- α-cristobalite SiO₂(101) with 4.9 Q³ silanols/nm², N atom (in C7H12HfNO2; bonded to 2 C and Hf; accepting an H bond from O) of the adsorbed product of the step O-Hf(C5H5)(NMe2)2* + H2O2 → O-Hf(C5H5)(NMe2)(OOH)* + HNMe2 (earlier: HfCp(NMe2)3 binds at O-H and loses NMe2 as HNMe2), surface coverage 0.61 nm⁻²: r²SCAN ΔSCF on r²SCAN+rVV10 geometries (remark: its lab check passed, but had no case like this; the product may have lower forms) N 1s XPS binding energy referred to the vacuum level of the surface before adsorption and calibrated to a single measured peak 403.22 eV
- Ru(0001)-(2×2) with 0.25 ML of O in hcp sites, N atom (bonded to 2 C and Ti, and to Ru of the surface; one of 2 alike) of intact adsorbed Ti(NMe2)4, surface coverage 0.99 nm⁻²: RPBE ΔSCF on r²SCAN+rVV10 geometries (remark: its lab check passed, but had no case like this) N 1s XPS peak position on a Fermi-referenced binding-energy scale calibrated with one measured line 398.07 eV
- gaseous nitrogen (N2), N atom (bonded to N; one of 2 alike), isolated molecule: PBEsol ΔSCF on r²SCAN+rVV10 geometries N 1s BE (vs. E_vac, one-point calibration to experiment) 409.88 eV, N 1s chemical shift referenced to the nitrogen atom bonded to 3 H in the free NH₃ molecule 4.36 eV
- amorphous Si3N4 with 4.3 NH2 and 4.3 NH per nm², surface N atom (bonded to 3 Si, and to C of the adsorbate; 1.4 Å below the adsorbate-free surface's top heavy atom) beside intact adsorbed butanal, coverage 0.86 per nm²: PBEsol ΔSCF on r²SCAN+rVV10 geometries (remark: its lab check passed, but had no case like this; one small patch, and a learned potential made the glass; the surface is metastable, as it has a lower form; at best metastable, as a reacted form is lower) N 1s XPS binding energy referred to the vacuum level of the surface before adsorption and calibrated to a single measured peak 402.77 eV, N 1s binding energy shift relative to the substrate peak 1.61 eV
- bare NiSi (010) substrate (Pnma axes, b < a, c), N atom (bonded to 2 C and Si, and to Si of the surface) of intact adsorbed SiH(NMe2)3, surface coverage 0.89 nm⁻²: r²SCAN ΔSCF on r²SCAN+rVV10 geometries (remark: its lab check passed, but had no case like this; the thin slab distorts; the surface is metastable, as it has a lower form; at best metastable, as a reacted form is lower) N 1s XPS peak position on a Fermi-referenced binding-energy scale calibrated with one measured line 399.81 eV
- clean (111) surface of iridium, N atom (bonded to 2 H and C, and to Ir of the surface) of intact adsorbed aniline, surface coverage 0.98 nm⁻²: PBEsol ΔSCF on r²SCAN+rVV10 geometries (remark: its lab check passed, but had no case like this) N 1s XPS peak position on a Fermi-referenced binding-energy scale calibrated with one measured line 400.35 eV
- Si₀.₅Ge₀.₅(100)-2×1 with 1 ML of H (one on every dimer atom), N atom (in F2N; bonded to 2 F, and to Ge of the surface) of reacted NF3 (split into F2N (on Ge) and F (on Si)), surface coverage 0.82 nm⁻²: HSE06 ΔSCF on r²SCAN+rVV10 geometries (remark: one random arrangement of the alloy; other products may be lower; less sure, as electrons probably drifted into a level that the hole pulls down) N 1s XPS binding energy referred to the vacuum level of the surface before adsorption and calibrated to a single measured peak 406.65 eV
- bare Ge(100) p(2×2) surface with tilted dimers, N atom (in H8NSi3; bonded to 3 Si) of reacted trisilylamine (split into H8NSi3 (on Ge) and H (on Ge)), surface coverage 0.78 nm⁻²: PBEsol ΔSCF on r²SCAN+rVV10 geometries (remark: its lab check passed, but had no case like this; other products may be lower) N 1s XPS binding energy referred to the vacuum level of the surface before adsorption and calibrated to a single measured peak 403.02 eV
- gaseous N-methylmethanimine (MeNCH2), N atom (bonded to 2 C), molecule in vacuo: HSE06 ΔSCF on r²SCAN+rVV10 geometries N 1s BE (vs. E_vac, one-point calibration to experiment) 405.20 eV, N 1s chemical shift referenced to the nitrogen atom bonded to 3 H in the free NH₃ molecule -0.32 eV
- monoclinic HfO₂(-111) hydroxylated to 2.3 bridged and 2.3 terminal OH groups/nm², N atom (bonded to 2 C and Zr, and to Hf of the surface; one of 2 alike) of intact adsorbed Zr(NMe2)4, surface coverage 0.76 nm⁻²: r²SCAN ΔSCF on r²SCAN+rVV10 geometries (remark: its lab check passed, but had no case like this; at best metastable, as a reacted form is lower) N 1s XPS binding energy referred to the vacuum level of the surface before adsorption and calibrated to a single measured peak 402.75 eV
- bare TiO₂ anatase (101) surface, N atom (in C6H18HfN3; bonded to 2 C and Hf) of the adsorbed product of the step Hf(NMe2)4 → Hf(NMe2)3* + NMe2*, surface coverage 0.86 nm⁻²: HSE06 ΔSCF on r²SCAN+rVV10 geometries (remark: its lab check passed, but had no case like this; the product may have lower forms) N 1s XPS binding energy referred to the vacuum level of the surface before adsorption and calibrated to a single measured peak 403.32 eV
- bare CoSi2(111), ending in a Si-Co-Si trilayer, N atom (bonded to 2 C and Hf) of intact adsorbed Hf(NEtMe)4, coverage 0.91 per nm²: RPBE ΔSCF on r²SCAN+rVV10 geometries (remark: its lab check passed, but had no case like this; the hole is probably overscreened in this small cell) N 1s XPS peak position on a Fermi-referenced binding-energy scale calibrated with one measured line 398.11 eV